When a ZrSSe (Se-Zr-S from the bottom) on SnS2 bilayer midway between AbC AcB and AbC BaC stacking (anion positions in capital letters, lowest plane first, strained to remove the lattice mismatch) is calculated with optB86b-vdW (remark: not checked against measurements), the electrostatic potential difference (vacuum above minus vacuum below) is 26.0 mV.

When a bilayer of boron phosphide on WSSe (S-W-Se from the bottom) midway between AbA Ba and AbA Cb stacking (anion positions in capital letters, lowest plane first, strained to remove the lattice mismatch) is calculated with rev-vdW-DF2 (remark: not checked against measurements), the electrostatic potential difference (vacuum above minus vacuum below) is 827.0 mV.

We ran HSE06-D3(BJ) on r2SCAN+rVV10 geometries on a 5-layer stack of InSe in AbbA CaaC AbbA BccB CaaC stacking (sites lettered from the bottom, anions in capitals) (remark: not checked against measurements) and found that its electrostatic potential difference (vacuum above minus vacuum below) is 1.6 mV and its out-of-plane 2D polarization (positive upward) is 0.014 pC/m.

We ran rev-vdW-DF2 on AbC BaC-stacked HfSSe on HfSe2, with HfSSe ordered S-Hf-Se from the bottom (anion positions in capital letters, lowest plane first, strained to remove the lattice mismatch) (remark: not checked against measurements) and found that its electrostatic potential difference (vacuum above minus vacuum below) is -67.4 mV, its interlayer shear mode frequency in the rigid-layer approximation is 11.8 cm⁻¹ and its interlayer breathing mode frequency in the rigid-layer approximation is 28.1 cm⁻¹.

When a bilayer of PtSSe (S-Pt-Se from the bottom) on SnS2 midway between AbC AbC and AbC BcA stacking (sites lettered from the bottom, anions in capitals, strained to a common lattice) is calculated with rev-vdW-DF2 (remark: not checked against measurements), the electrostatic potential difference (vacuum above minus vacuum below) is 618.6 mV.

We ran optB86b-vdW on an antiparallel bilayer of CdI2-type ZnBr2 on ZrS2 midway between AbC AcB and AbC BaC stacking (anion positions in capital letters, lowest plane first, strained to remove the lattice mismatch) (remark: not checked against measurements) and found that its electrostatic potential difference (vacuum above minus vacuum below) is 103.3 mV.

When a bilayer of GaSe-type GaInS2 (S-In-Ga-S from the bottom) on HfSe2 in AbC AbbA stacking (anion positions in capital letters, lowest plane first, strained to remove the lattice mismatch) is calculated with rev-vdW-DF2 (remark: not checked against measurements), the electrostatic potential difference (vacuum above minus vacuum below) is 313.0 mV, the interlayer shear mode frequency in the rigid-layer approximation is 15.5 cm⁻¹ and the interlayer breathing mode frequency in the rigid-layer approximation is 27.9 cm⁻¹.

When a bilayer of GaSe-type Ga2SSe (Se-Ga-Ga-S from the bottom) on ZrS2 in AbC BaaB stacking (sites lettered from the bottom, anions in capitals, strained to a common lattice) is calculated with rev-vdW-DF2 (remark: not checked against measurements), the electrostatic potential difference (vacuum above minus vacuum below) is -242.0 mV, the interlayer shear mode frequency in the rigid-layer approximation is 12.2 cm⁻¹ and the interlayer breathing mode frequency in the rigid-layer approximation is 32.4 cm⁻¹.

When bilayer of CdI2-type ZnBr2 on SnS2 with parallel layers in AbC/BcA stacking (anion positions in capital letters, lowest plane first, strained to remove the lattice mismatch) is calculated with HSE06-D3(BJ) on r2SCAN+rVV10 geometries (remark: not checked against measurements), the electrostatic potential difference (vacuum above minus vacuum below) is 65.9 mV.

We ran optB86b-vdW on a parallel bilayer of GaSe-type AlSe on GaSe in AbbA AbbA stacking (anion positions in capital letters, lowest plane first, strained to remove the lattice mismatch) (remark: not checked against measurements) and found that its electrostatic potential difference (vacuum above minus vacuum below) is 18.0 mV.

We ran optB86b-vdW on AbbA/AcB-stacked HfSSe over GaSe (S, Hf and Se planes from the bottom up) (anion positions in capital letters, lowest plane first, strained to remove the lattice mismatch) (remark: not checked against measurements) and found that its electrostatic potential difference (vacuum above minus vacuum below) is -131.1 mV.

We ran HSE06-D3(BJ) on r2SCAN+rVV10 geometries on a bilayer of MoSiGeN4 (N-Si-N-Mo-N-Ge-N from the bottom) midway between AbBcBbA BcCaCcB and AbBcBbA CaAbAaC stacking (registry given bottom first, anions in caps) (remark: not checked against measurements) and found that its electrostatic potential difference (vacuum above minus vacuum below) is -1073.8 mV.

When 5-layer MoSe2 in AbA BcB CaC BcB CaC stacking (registry given bottom first, anions in caps) is calculated with HSE06-D3(BJ) on r2SCAN+rVV10 geometries (remark: not checked against measurements), the electrostatic potential difference (vacuum above minus vacuum below) is -94.8 mV and the out-of-plane 2D polarization (positive upward) is -0.839 pC/m.

We ran HSE06-D3(BJ) on r2SCAN+rVV10 geometries on a parallel bilayer of GaSe-type InS on ZrSe2 in AbC BccB stacking (anion positions in capital letters, lowest plane first, strained to remove the lattice mismatch) (remark: not checked against measurements) and found that its electrostatic potential difference (vacuum above minus vacuum below) is -43.4 mV.

When a bilayer of α-In2Se3-type Al2Te3 (fourfold side down) in AbBcA CaAbC stacking (registry given bottom first, anions in caps) is calculated with optB86b-vdW (remark: not checked against measurements; rough, as the gap is nearly or fully closed), the electrostatic potential difference (vacuum above minus vacuum below) is -2097.1 mV, the interlayer shear mode frequency in the rigid-layer approximation is 11.3 cm⁻¹ and the interlayer breathing mode frequency in the rigid-layer approximation is 21.4 cm⁻¹.

When CdCl2 stacked on HfSe2 in parallel orientation, AbC CaB registry (anion positions in capital letters, lowest plane first, strained to remove the lattice mismatch) is calculated with HSE06-D3(BJ) on r2SCAN+rVV10 geometries (remark: not checked against measurements), the electrostatic potential difference (vacuum above minus vacuum below) is 61.0 mV.